Calculated properties

monoclinic ordered InP0.75As0.25 in Pm, #6 by PBEsol → theoretical band gap 0.33 eV
half-Heusler TiCoSb in F-43m, #216, biaxially strained by -2.4% in the (111) plane by PBE → volume 16.6 Å³ per atom
tetragonal In2Te5 in I4/m, #87 by optB88-vdW (remark: doubtful: it includes the strain energy of another functional's geometry) → energy of formation -0.19 eV per atom [lab value: In2Te5 (phase not stated): formation enthalpy -175.3 kJ/mol (298.15 K)]
monoclinic TiV2NbO8 in Pm, #6, biaxially strained by +2% in the (010) plane by PBEsol → lattice constant a 6.200 Å, lattice constant b 3.820 Å, lattice constant c 8.737 Å, density 2.974 g/cm³, mean distance to the nearest neighbour 1.861 Å, shortest distance from V to its first shell of neighbours 1.773 Å